DFT results

GaAlPAs (Pmm2), Se substituting for P, 12.5% Se by r2SCAN → theoretical largest gap near E_F 1.531 eV, theoretical energy gap between occupied and unoccupied states 0.000 eV
Zr₃GeO₈ (I4̄2m), yttrium incorporated on the zirconium sublattice (8-fold site), on 1 of 6 sublattice sites by r2SCANh → theoretical largest gap near E_F 5.258 eV, theoretical energy gap between occupied and unoccupied states 0.000 eV
HfZrO₄ (P4̄2₁m), neutral vacancy on the zirconium sublattice, periodic cell with 24 atoms by LDA (remark: doubtful: the moment doesn't fit the electron count, so bands are partly filled on this k-mesh) → theoretical largest gap near E_F 3.137 eV, theoretical energy gap between occupied and unoccupied states 0.000 eV
Bi₃Sb₃Se₄Te₅ (P1) by r2SCAN → theoretical largest gap near E_F 0.504 eV, theoretical energy gap between occupied and unoccupied states 0.504 eV
MgPbSeTe (R3m), neutral selenium antisite on the lead site, periodic cell with 28 atoms by HSE06 → theoretical largest gap near E_F 1.171 eV, theoretical energy gap between occupied and unoccupied states 1.171 eV
Al₃GaAs₄ (P4̄3m), indium incorporated on the gallium sublattice, on 1 of 4 sublattice sites by RPBE → theoretical largest gap near E_F 1.433 eV, theoretical energy gap between occupied and unoccupied states 1.433 eV; vs experiment: undoped Ga0.25Al0.75As (alloy, F-43m): band gap = 2.0 eV (300 K, indirect, Schottky barrier photoresponse)
HgZnSSe (P3m1), neutral Hg vacancy (next to 3 S and 1 Se), 32-atom cell by r2SCAN+rVV10 → theoretical largest gap near E_F 0.800 eV, theoretical energy gap between occupied and unoccupied states 0.000 eV
zinc-blende GaSb (F-43m) by MS2 → theoretical largest gap near E_F 0.437 eV, theoretical energy gap between occupied and unoccupied states 0.437 eV; vs experiment: band gap = 0.7 eV (ZnS type, 298 K)
HfSnZr₂O₆S₂ (Fmm2) by r2SCAN → theoretical largest gap near E_F 2.391 eV, theoretical energy gap between occupied and unoccupied states 2.391 eV
Sc₃Ga₂AlN₆ (P3m1), zinc incorporated on the gallium sublattice (site 1 of 2), on 1 of 6 sublattice sites by PBE → theoretical largest gap near E_F 2.255 eV, theoretical energy gap between occupied and unoccupied states 0.000 eV
HfTiS₄ (Pc), neutral hafnium antisite on the titanium site, periodic cell with 24 atoms by HSE06 → theoretical largest gap near E_F 1.427 eV, theoretical energy gap between occupied and unoccupied states 1.427 eV
MnTiO3 (R3c), Bi substituting for Ti, 1 in 8 by LDA → theoretical largest gap near E_F 0.580 eV, theoretical energy gap between occupied and unoccupied states 0.000 eV
Cd₂ZnHgSSe₃ (Pm), arsenic incorporated on the selenium sublattice (next to 1 Cd, 2 Hg and 1 Zn), on 1 of 12 sublattice sites by WC → theoretical largest gap near E_F 0.333 eV, theoretical energy gap between occupied and unoccupied states 0.000 eV
ZnHgS2 (Cm), Cd substituting for Hg (site 2 of 2), 1 in 9 by HSE06@PBE → theoretical largest gap near E_F 1.607 eV, theoretical energy gap between occupied and unoccupied states 1.607 eV
SnSi₅C₆ (P31m), iron incorporated on the silicon sublattice (site 2 of 2), on 1 of 15 sublattice sites by PBE (remark: doubtful: the moment doesn't fit the electron count, so bands are partly filled on this k-mesh) → theoretical largest gap near E_F 0.567 eV, theoretical energy gap between occupied and unoccupied states 0.000 eV
alpha-quartz GeO2 (P3221), neutral Ge vacancy, 27-atom cell by B3LYP (remark: doubtful) → theoretical largest gap near E_F 2.816 eV; vs experiment: undoped GeO2 (hexagonal, quartz type, P3121): band gap = 6.6 eV